Simulation summary

When an ultrathin sheet of S2Ta (180°-twisted bilayer, S-on-Ta stacking) is calculated with rSCAN, the DOS near EF (about ±0.2 eV) is 0.726 states/eV per atom.

When an ultrathin sheet of Br2Fe (2L, θ = 180°, Br aligned over a deeper Br atom) is calculated with r²SCAN+rVV10, the DOS near EF (about ±0.2 eV) is 0.840 states/eV per atom, the near-EF spin polarization is -100 %, the largest on-site spin moment is 3.580 μ_B and the interlayer binding energy of the bilayer is 0.210 J/m².